Simulation summary

According to harmonic transition-state theory on r2SCAN+rVV10//rev-vdW-DF2, the reaction AlH(CH₃)Cl* → AlHCl* + CH₃* on Al/Cu-terminated θ-CuAl₂(101) (remark: the same calculation in rev-vdW-DF2 missed its lab check on barriers) has a log10 k_fwd (s⁻¹) at 200 °C of 8.8, a log10 k_fwd (s⁻¹) at 300 °C of 9.4, a log10 k_fwd (s⁻¹) at 400 °C of 9.9, a common logarithm of the rate constant of the back reaction in s⁻¹ per site, at 300 °C and unit coverages of 9.1 and a reactive sticking coefficient at 300 °C (log10) of 0.0.
At the harmonic transition-state theory on RPBE//rev-vdW-DF2 level, the reaction Zr(CH3O)(MeCp)2* → Zr(MeCp)2* + CH3O* on Al-terminated D023-ZrAl3(110) (remark: the barrier may be far too high, as the path may not begin at the reactant's lowest pose) shows a log10 k_fwd (s⁻¹) at 200 °C of -2.1, a log10 k_fwd (s⁻¹) at 300 °C of 0.7, a log10 k_fwd (s⁻¹) at 400 °C of 2.6 and a common logarithm of the rate constant of the back reaction in s⁻¹ per site, at 300 °C and unit coverages of 1.7.
At the harmonic transition-state theory on optB88-vdW//rev-vdW-DF2 level, the reaction Ti(N(CH3)2)4* + H* → Ti(N(CH3)2)3* + HN(CH3)2* on Si/Ti-terminated C54-TiSi2(131) (axes a < b < c) (remark: the same calculation in rev-vdW-DF2 missed its lab check on barriers; only an estimate, as no saddle converged) shows a log10 of the forward rate constant in s⁻¹ at 200 °C, per site at unit coverages of 6.5, a log10 of the forward rate constant in s⁻¹ at 300 °C, per site at unit coverages of 8.0, a log10 of the forward rate constant in s⁻¹ at 400 °C, per site at unit coverages of 9.0 and a common logarithm of the rate constant of the back reaction in s⁻¹ per site, at 300 °C and unit coverages of -9.4.
According to harmonic transition-state theory on RPBE//rev-vdW-DF2, the surface reaction MoF₅* + Si* ⟶ MoF₄* + SiF* over Si-terminated Mo₃Si(110) with 8.9 nm⁻² of preadsorbed Si (1.35 nm² of surface per periodic cell) (remark: only an estimate, as no saddle converged; may be too fast, as any rise to the separated fragments isn't counted) has a log10 of the forward rate constant in s⁻¹ at 200 °C, per site at unit coverages of 11.7, a log10 of the forward rate constant in s⁻¹ at 300 °C, per site at unit coverages of 12.0 and a log10 of the forward rate constant in s⁻¹ at 400 °C, per site at unit coverages of 12.3.
At the harmonic transition-state theory on optB88-vdW//rev-vdW-DF2 level, the reaction Ir(MeCp)(cod)* → Ir(cyclo[C(CH2)CHCHCHCH])(cod)* + H* on Ir(111) precovered with 5.0 O per nm² (1.61 nm² cell, cod: 1,5-cyclooctadiene) (remark: the same calculation in rev-vdW-DF2 missed its lab check on clean surfaces' barriers; may be too fast, as any rise to the separated fragments isn't counted) shows a log10 k_fwd (s⁻¹) at 200 °C of 5.0, a log10 k_fwd (s⁻¹) at 300 °C of 6.4 and a log10 k_fwd (s⁻¹) at 400 °C of 7.4.
According to harmonic transition-state theory on rev-vdW-DF2, the reaction Mo((CH3)3CN)2Cl2* → Mo(CH3C(CH2)(CH3)N)((CH3)3CN)Cl2* + H* on Mo(110) precovered with 5.7 CH3 per nm² (1.75 nm² of surface per periodic cell) (remark: this method missed its lab check on clean surfaces' barriers; a ligand has nearly left the adsorbed molecule; may be too fast, as any rise to the separated fragments isn't counted) has a log10 k_fwd (s⁻¹) at 200 °C of 4.9, a log10 k_fwd (s⁻¹) at 300 °C of 6.3 and a log10 k_fwd (s⁻¹) at 400 °C of 7.3.
At the harmonic transition-state theory on rev-vdW-DF2 level, H₂* → 2 H* on silicon-terminated tetragonal WSi₂(112) precovered with 9.6 nitrogen atoms per square nanometre (1.24 nm² of surface per periodic cell) (remark: this method missed its lab check on clean surfaces' barriers; the surface itself rearranges; the layer rearranges into a lower form than its reference; the layer has a lower arrangement that the search missed; counts from the reactant's rearranged layer; the top may be too high, as its layer is in a higher form than the reactant's; may include a further rebuilding of the surface) shows a log10 k_fwd (s⁻¹) at 200 °C of -1.4, a log10 k_fwd (s⁻¹) at 300 °C of 0.7 and a log10 k_fwd (s⁻¹) at 400 °C of 2.1.
At the harmonic transition-state theory on r2SCAN+rVV10//rev-vdW-DF2 level, decomposition of adsorbed RhCl(PF₃)₂ to adsorbed RhCl(PF₃) and adsorbed PF₃ on Rh(111) with 11.4 preadsorbed Al atoms per nm² (1.57 nm² of surface per periodic cell) (remark: the same calculation in rev-vdW-DF2 missed its lab check on clean surfaces' barriers; the surface itself rearranges; the layer rearranges into a lower form than its reference; an adsorbed state may be short-lived; it may split as it lands; counts from the reactant's rearranged layer; the top may be too high, as its layer is in a higher form than the reactant's; the search may have missed a lower arrangement of the layer; the slab's lower magnetic state isn't used; may be too fast, as any rise to the separated fragments isn't counted) shows a log10 k_fwd (s⁻¹) at 200 °C of 1.0, a log10 k_fwd (s⁻¹) at 300 °C of 3.2 and a log10 k_fwd (s⁻¹) at 400 °C of 4.7.